Computed values

AmTi2O6 (C2/m) / r2SCAN / electrons per atom (filled shells, O 2p) 4.8 / band centre from the valence band top (filled shells, O 2p) -2.92 eV
Ga2Sc3Zn (P-3m1) / r2SCAN / mean interband ε2 from 800 to 2500 nm 18
O8Pt3Zn (R-3m) / r2SCAN+rVV10 / wavelength (dip in reflectance) 630 nm / reflectance (dip in reflectance) 18 %
La2PbSe (I41/amd) / r2SCAN+rVV10 / permittivity at 633 nm (ε1) 4.9 / permittivity at 633 nm (ε2) 9.1
NpO6PuRb2 (Fm-3m) / r2SCAN / distance to the next valence band of its spin 0.06 eV
Ca2GeNi2Si (P4mm) / r2SCAN / energy of formation -0.57 eV per atom
Ni2P2Y (I4/mmm) / r2SCAN / permittivity at 633 nm (ε1) 2.5 / permittivity at 633 nm (ε2) 13
Bi4PtRh3Sr2 (P-4m2) / r2SCAN+rVV10 / absorption of a small sphere in water (400 to 700 nm) 26 μm²/μm³ / absorption of a small sphere in water (700 to 1350 nm) 7.6 μm²/μm³
La2PdAu3As4 (P-4m2) / r2SCAN / colour CIELAB (L*) 77 / colour CIELAB (a*) -1 / colour CIELAB (b*) 2 / colour CIELAB (C*) 2
HgO12Pu3Tl4 (Im-3m) / r2SCAN / mean electron mass 0.79 electron masses
BaCo4La8 (I4/m) / r2SCAN (remark: metallic, and in good metals electrons carry most of the heat) / bulk over shear modulus 2.96 / longitudinal sound speed 2.67 km/s / transverse sound speed 1.29 km/s / mean sound speed 1.45 km/s / Debye temperature 136 K / minimum lattice thermal conductivity 0.29 W/(m K)
K3DyBi2Se6 (C2/m) / r2SCAN+rVV10 (remark: 4f levels left out) / calculated least direct gap 2.29 eV
Na3La3ZrTe8 (R-3m) / r2SCAN+rVV10 / quadrupole coupling size (La) 13.0 MHz / highest NQR line (La) 2.78 MHz / field gradient Vzz (Zr) -1.05 ×10²¹ V/m² / field gradient's asymmetry (Zr) 0.00 / quadrupole coupling size (Zr) 4.46 MHz / highest NQR line (Zr) 1.34 MHz
In2Li2SeTe3 (C2) / HSE06 / calculated band gap 2.25 eV
SSbU (P4/nmm) / r2SCAN / plasma frequency 4.17 eV / rms Fermi velocity 5.61 ×10⁵ m/s / resistivity times mean free path 25.5 ×10⁻¹⁶ Ω m² / lowest plasma frequency 0.62 eV / highest plasma frequency 5.09 eV / resistivity times mean free path along best axis 17.6 ×10⁻¹⁶ Ω m²
AlBa2LaS5 (Cmc21) / r2SCAN+rVV10 / electron mass (along a) 0.37 m_e / electron mass (along c) 0.53 m_e / electron mass (along b) 1.4 m_e
Cl6CoCs2Rb (Fm-3m) / r2SCAN+U+rVV10 / field gradient Vzz (Cs) 0.00 ×10²¹ V/m² / field gradient Vzz (Rb) 0.00 ×10²¹ V/m² / field gradient Vzz (Co) 0.00 ×10²¹ V/m² / field gradient Vzz (Cl) 16.9 ×10²¹ V/m² / field gradient's asymmetry (Cl) 0.00 / quadrupole coupling size (Cl) 33.3 MHz
Mg6NiRh5 (Immm) / r2SCAN / elastic constant (C11) 217 GPa / elastic constant (C12) 92.8 GPa / elastic constant (C13) 60.1 GPa / elastic constant (C22) 184 GPa / elastic constant (C23) 91.4 GPa / elastic constant (C33) 218 GPa
CuGaZr (Imm2) / r2SCAN / mean Bader charge (Zr) 1.49 e / mean Bader charge (Cu) -0.77 e / mean Bader charge (Ga) -0.72 e
Ca8N4Pd (F-43m) / HSE06 / calculated least direct gap 0.35 eV / calculated band gap with spin-orbit coupling 0.23 eV / calculated least direct gap with spin-orbit coupling 0.31 eV
CoIn3 (P42/mnm) / r2SCAN / states at the Fermi level 0.23 per eV per atom
C4H12O3P2 (C2/c) / r2SCAN+rVV10 / mean electron mass 0.62 electron masses
AuP2 (Cmmm) / r2SCAN / wavelength (dip in reflectance) 450 nm / reflectance (dip in reflectance) 34 %
Hf2N (I41/amd) / r2SCAN / states at the Fermi level per eV per atom of its element (Hf 5d) 0.57 / states at the Fermi level per eV per atom of its element (N 2p) 0.084
C18H16N2 (P-1) / r2SCAN+rVV10 / electron density of states mass 3.2 m_e / effective density of conduction states at 300 K 1.4e+20 per cm³ / distance to the next conduction band 0.16 eV / hole mass 4.7 m_e / hole density of states mass 6.4 m_e / effective density of valence states at 300 K 4e+20 per cm³
Ga8La3Rh3 (Immm) / r2SCAN / energy of formation -0.77 eV per atom
La4Cu2ZnMoO12 (C2/m) / r2SCAN / electron density of states mass 16 m_e / effective density of conduction states at 300 K 1.6e+21 per cm³ / distance to the next conduction band of its spin 0.01 eV / hole mass 10 m_e / hole density of states mass 9.5 m_e / effective density of valence states at 300 K 7.3e+20 per cm³
HfPtGa5 (P4/mmm) / r2SCAN / mean Bader basin volume (Hf) 14.8 Å³ / mean Bader basin volume (Pt) 22.3 Å³ / mean Bader basin volume (Ga) 16.6 Å³
As3Ba8Cl4P (R-3m) / r2SCAN + SOC / valence spin splitting 0.00 meV / valence spin splitting coefficient α 0.00 eV Å / conduction spin splitting 0.00 meV / conduction spin splitting coefficient α 0.00 eV Å
AlGa2Pd4Sr (R-3m) / r2SCAN / mean Bader basin volume (Sr) 19.7 Å³ / mean Bader basin volume (Pd) 21.9 Å³ / mean Bader basin volume (Ga) 15.7 Å³ / mean Bader basin volume (Al) 5.9 Å³
Cl6Cs2V (I4/mmm) / r2SCAN+U+rVV10 / electron mass (in the ab plane) 2.5 m_e / electron mass (along c) 6.7 m_e
BaRhZn3 (C2/m) / r2SCAN / field gradient Vzz (Ba) -13.3 ×10²¹ V/m² / field gradient's asymmetry (Ba) 0.24 / quadrupole coupling size (Ba) 75.8 MHz / highest NQR line (Ba) 38.3 MHz / field gradient Vzz (Rh) 7.85 ×10²¹ V/m² / field gradient's asymmetry (Rh) 0.00